Simulation summary

We ran transition-state theory on HSE06-D3(BJ)//r²SCAN+rVV10 on tris(cyclopentadienyl)lanthanum adsorbed on a full inhibitor layer of (dimethylamino)trimethylsilane (bound by SiMe3(NMe2) + H* → SiC3H9* + C2H7N; 2.8 per nm²) on amorphous SiO2 with 4.1 OH per nm² (1.45 nm² cell) (remark: not checked against measurements; one patch of a glass that a learned potential made; the slab has a lower form; with estimated vibrations) and found that its Arrhenius activation energy of molecular desorption at 250 °C is 0.83 eV, its decadic logarithm of the molecular desorption rate constant in s⁻¹ at 150 °C is 7.7, its decadic logarithm of the molecular desorption rate constant in s⁻¹ at 250 °C is 9.6 and its decadic logarithm of the molecular desorption rate constant in s⁻¹ at 350 °C is 10.8.

We ran r²SCAN+rVV10 on H2 adsorbed on a full inhibitor layer of 2,2,6,6-tetramethyl-3,5-heptanedione (enol) (bound by Hthd → C11H19O2* + ½ H2; 1.3 per nm²) on clean W(110) surface (1.48 nm² surface unit cell) and found that its supercell dipole moment change due to adsorption, positive when the positive end points to the vacuum is 0.00 e Å, its change in work function upon adsorption is 0.00 eV, its zero-point vibrational energy correction to E_ads is 0.04 eV and its harmonic adsorption entropy at 250 °C and 1 bar is -64 J/(mol K).

When the reaction [C2H3O2]* + Hf(OiPr)4 → OiPr* + [C2H3O2]Hf(OiPr)3* (Hf(OiPr)4 = tetraisopropoxohafnium) at a full inhibitor layer of acetic acid (bound by AcOH → C2H3O2* + ½ H2; 6.7 per nm²) on clean Cu(111) surface (A = 1.48 nm², P = 10 Pa) is calculated with transition-state theory on rev-vdW-DF2//r²SCAN+rVV10 (remark: not checked against measurements; a lower path may exist; with estimated vibrations), the lg(k/s⁻¹) for the reaction starting from the adsorbed state, 250 °C is -16.3.

When the reaction Ru(tmm)(CO)3 → Ru(tmm)(CO)2* + CO* (Ru(tmm)(CO)3 = tricarbonyl(trimethylenemethane)ruthenium) at a full inhibitor layer of (dimethylamino)trimethylsilane (bound by SiMe3(NMe2) → SiC3H9* + C2H6N*; 1.1 per nm²), less one molecule per cell, on (2×2)-O/Ru(0001) with 1/4 ML of O at hcp sites (1.76 nm² surface unit cell) is calculated with optB88-vdW//r²SCAN+rVV10 (remark: not checked against measurements), the ETS − E(separated reactants) is -2.13 eV, the ETS − EIS, with the adsorbed state as initial state (IS) is 0.24 eV, the shift of the transition-state energy by the inhibitor, inhibited less uninhibited surface, each at its best site is 0.02 eV and the ΔE, separated reactants → adsorbed products is -2.74 eV.

When the reaction O-[C6H15Si]* + Hf(NMe2)4 → O-Hf(NMe2)3* + [C6H15Si]NMe2 (Hf(NMe2)4 = tetrakis(dimethylamido)hafnium) at a full inhibitor layer of butyl(dimethylamino)dimethylsilane (bound by SiMe2(nBu)(NMe2) + H* → SiC6H15* + C2H7N; 2.5 per nm²) on amorphous HfO2 with 6.7 OH per nm² (1.19 nm² cell, gas at 10 Pa) is calculated with transition-state theory on optB88-vdW//r²SCAN+rVV10 (remark: not checked against measurements; from a constrained structure, not a true saddle; one patch of a glass that a learned potential made; with estimated vibrations), the lg(k/s⁻¹) for the reaction starting from the adsorbed state, 250 °C is -35.5.

When the reaction Ru(tmm)(CO)3 → Ru(tmm)(CO)2* + CO (Ru(tmm)(CO)3 = tricarbonyl(trimethylenemethane)ruthenium) at a full inhibitor layer of pinacolborane (bound by HBpin + H* → BC6H12O2* + H2; 1.7 per nm²) on amorphous Si3N4 with 4.3 NH2 and 4.3 NH per nm² (1.16 nm² cell, gas at 10 Pa) is calculated with transition-state theory on ωB97M-V//r²SCAN+rVV10 (remark: not checked against measurements; from a constrained structure, not a true saddle; its edge-sharing tetrahedra may be unusually reactive; one patch of a glass that a learned potential made; the constraint may raise the top; the slab has a lower form; with estimated vibrations), the lg(k/s⁻¹) for the reaction starting from the adsorbed state, 250 °C is -13.7.

We ran transition-state theory on r²SCAN+rVV10 on H2 adsorbed on a full inhibitor layer of butanoic acid (bound by nPrCOOH → C4H7O2* + ½ H2; 5.6 per nm²) on bare TiN(100) (1.78 nm² cell, gas at 10 Pa) (remark: this method missed its lab check on layers' densities and losses) and found that its common logarithm of the fraction of sites occupied by the intact molecule at equilibrium at 250 °C, disregarding reactions is -7.2.

We ran transition-state theory on ωB97M-V//r²SCAN+rVV10 on the reaction O-H* + InMe3 → O-InMe2* + CH4 (InMe3 = trimethylindium) at a full inhibitor layer of aniline (bound by aniline + OH* → C6H6N* + H2O; 4.5 per nm²), less one molecule per cell, on amorphous Al2O3 surface with an OH density of 7.2 nm⁻² (A = 1.11 nm², P = 10 Pa) (remark: not checked against measurements; one patch of a glass that a learned potential made; the slab has a lower form; with estimated vibrations) and found that its activation energy for reaction out of the adsorbed state from the Arrhenius equation at 250 °C is 1.44 eV, its lg(k/s⁻¹) for the reaction starting from the adsorbed state, 250 °C is -0.7, its log10 of the reverse rate constant in s⁻¹ at 250 °C is -5.4 and its log10 of the reactive sticking probability at 250 °C is -9.6.

We ran transition-state theory on optB88-vdW//r²SCAN+rVV10 on the reaction O-H* + MoO2Cl2 → O-MoO2Cl* + HCl at a full inhibitor layer of trimethoxy(propyl)silane (bound by Si(nPr)(OMe)3 + H* → SiC5H13O2* + CH4O; 2.0 per nm²) on amorphous WO3 with 4.1 OH per nm² (a model of tungsten's native oxide) (1.46 nm² cell, gas at 10 Pa) (remark: not checked against measurements; a product has no bond to the surface, and might desorb; a surface atom is drawn up, over an unknown barrier; from a constrained structure, not a true saddle; one patch of a glass that a learned potential made; the separated products may be too high; with estimated vibrations) and found that its log10(net TOF / s⁻¹) at 250 °C, without competing reactions is -5.1, its log10(net TOF / s⁻¹) at 400 °C, without competing reactions is -4.2 and its log10(net TOF / s⁻¹) at 550 °C, without competing reactions is -3.5.

When the reaction MoOCl4 → MoOCl3* + Cl* (opening one of the surface's Si-Ge bonds) on hydrogen-passivated Si0.5Ge0.5(100)-(2×1) surface with a single H on every dimer atom (A = 1.22 nm², P = 10 Pa) is calculated with transition-state theory on rev-vdW-DF2//r²SCAN+rVV10 (remark: this method missed its lab check on sticking probabilities; a lower path may exist; a spin crossing wasn't calculated; a structure isn't fully relaxed; an electron probably moves on adsorption; its electronic state is in doubt; one random arrangement of the alloy; other bonds change too; the product can fall back, so it assumes a further step that takes 1 s; with estimated vibrations), the log10(net TOF / s⁻¹) at 150 °C, without competing reactions is -6.3, the log10(net TOF / s⁻¹) at 250 °C, without competing reactions is -7.7, the log10(net TOF / s⁻¹) at 350 °C, without competing reactions is -8.7 and the log10(net TOF / s⁻¹) at 450 °C, without competing reactions is -9.4.

When the reaction [C6H13S]* + MoO2Cl2 → Cl* + [C6H13S]MoO2Cl* at a full inhibitor layer of hexanethiol (bound by HexSH → C6H13S* + ½ H2; 5.9 per nm²), less one molecule per cell, on clean Mo(110) surface (A = 1.54 nm², P = 10 Pa) is calculated with transition-state theory on optB88-vdW//r²SCAN+rVV10 (remark: not checked against measurements; from a constrained structure, not a true saddle; the adsorbed precursor is ionized, so this holds only at about one per cell; the reference layer relaxed to a lower form; the top may be a constrained point on the way into the layer; with estimated vibrations), the lg(k/s⁻¹) for the reaction starting from the adsorbed state, 400 °C is 3.8.